First-principles data

According to r2SCAN, Tl4ZrS4 (P-1) has an optical dielectric constant of 9.16.
According to r2SCAN, Sn2(SO4)F2 (C2/c) has an optical dielectric constant of 3.52.
At the r2SCAN level, ScAlSe3 (R3m, no. 160) shows an optical dielectric constant of 6.58.
According to r2SCAN, BaPb2I6 (P-31m) has an optical dielectric constant of 4.61.
According to r2SCAN, Zn2PoO3Cl2 (P21/m, no. 11) has an optical dielectric constant of 4.11.
At the r2SCAN level, Na2O2 (Immm, no. 71) shows an optical dielectric constant of 2.28.
According to r2SCAN, Li2MgCl4 (Pc) has an optical dielectric constant of 2.35, a lowest zone-centre optical mode frequency of 59 1/cm and an ω_max(Γ) with LO–TO splitting of 426 1/cm.
At the HSE06 level, Sn2TaF9 (P-3m1) shows an optical dielectric constant of 2.35, a lowest zone-centre optical mode frequency of -46 1/cm and an ω_max(Γ) with LO–TO splitting of 695 1/cm.
At the HSE06 level, matlockite-type PbBrF shows an optical dielectric constant of 4.52, a frequency of the lowest-lying optical mode of 29 1/cm and a highest vibrational frequency of 343 1/cm.
According to r2SCAN, LiLu2O2N (P-3m1) has an optical dielectric constant of 4.96, a lowest zone-centre optical mode frequency of 80 1/cm and an ω_max(Γ) with LO–TO splitting of 626 1/cm.
At the r2SCAN level, RhBr3 (C2/m, no. 12) shows an optical dielectric constant of 6.18.
According to r2SCAN, ordered Ba0.5Sr0.5O (R-3m, no. 166) has an optical dielectric constant of 3.74, a lowest zone-centre optical mode frequency of 77 1/cm, an ω_max(Γ) with LO–TO splitting of 438 1/cm and an average frequency ω_avg of the polar lattice vibrations of 143 1/cm.
At the r2SCAN level, beta-Mg2P2O7 (C2/m, no. 12) shows an optical dielectric constant of 2.64.
At the r2SCAN level, Pb2SnBrF5 (Cm, no. 8) shows an optical dielectric constant of 4.14.
According to HSE06, RbGeCl3 (P21/m) has an optical dielectric constant of 2.67, a lowest zone-centre optical mode frequency of 20 1/cm and an ω_max(Γ) with LO–TO splitting of 334 1/cm.
According to r2SCAN, Cs2NbSCl5 (I4mm, no. 107) has an optical dielectric constant of 3.30.
At the r2SCAN level, Cs2SiF6 (Fm-3m) shows an optical dielectric constant of 1.97, a frequency of the lowest-lying optical mode of 66 1/cm, an ω_max(Γ) with LO–TO splitting of 773 1/cm and a wavenumber span over which the real part of the dielectric function ε1 is negative, within 770 to 1250 cm⁻¹ of 3 1/cm.
At the r2SCAN level, chalcopyrite CdSiAs2 (I-42d) shows an optical dielectric constant of 11.32. Experimentally, it has an electronic permittivity of 11.6 (in the basal plane).
At the r2SCAN level, Li2HF (Pmc21, no. 26) shows an optical dielectric constant of 2.28, a lowest zone-centre optical mode frequency of 128 1/cm, an ω_max(Γ) with LO–TO splitting of 1141 1/cm and an average frequency ω_avg of the polar lattice vibrations of 433 1/cm.
At the r2SCAN level, NaB5C (I4/mmm, no. 139) shows an optical dielectric constant of 5.69, a lowest zone-centre optical mode frequency of 136 1/cm and an ω_max(Γ) with LO–TO splitting of 1361 1/cm.
According to r2SCAN, tetragonal BaZrS3 has an optical dielectric constant of 8.39.
At the r2SCAN level, Sr2GaGeP (P21/m) shows an optical dielectric constant of 13.43.
According to HSE06, CuBO2 (Cc) has an optical dielectric constant of 3.01, a lowest zone-centre optical mode frequency of 85 1/cm and an ω_max(Γ) with LO–TO splitting of 1534 1/cm.
According to r2SCAN, LiNbTeO6 (P312) has an optical dielectric constant of 4.00, a frequency of the lowest-lying optical mode of -52 1/cm and an ω_max(Γ) with LO–TO splitting of 747 1/cm.
At the r2SCAN level, Hg(CN)2 (I-42d, no. 122) shows an optical dielectric constant of 2.70.
At the r2SCAN level, KCuI2 (I4/mcm, no. 140) shows an optical dielectric constant of 4.29.
According to r2SCAN, Cs2Pb3Te3Cl2 (I4/mmm, no. 139) has an optical dielectric constant of 11.18.
According to r2SCAN, SrHgAs2O7 (P-1, no. 2) has an optical dielectric constant of 3.53, a lowest zone-centre optical mode frequency of 43 1/cm, an ω_max(Γ) with LO–TO splitting of 939 1/cm, an ω_min of the polar optical modes of 53 1/cm and a static birefringence of 0.84.
According to r2SCAN, P2SeS2 (C2, no. 5) has an optical dielectric constant of 6.44.
At the r2SCAN level, LiClO2 (P42/ncm, no. 138) shows an optical dielectric constant of 2.58.
At the r2SCAN level, anatase (TiO2) shows an optical dielectric constant of 6.01, a frequency of the lowest-lying optical mode of 137 1/cm, an ω_max(Γ) with LO–TO splitting of 860 1/cm, a largest principal refractive index of 2.48 and a largest principal component of the Born dynamical charge on titanium of 6.43 e. Experimentally, it has an electronic permittivity of 6.25 (anatase, single crystal, from square of refractive index).
At the r2SCAN level, CsPbPSe4 (Pnma, no. 62) shows an optical dielectric constant of 5.90.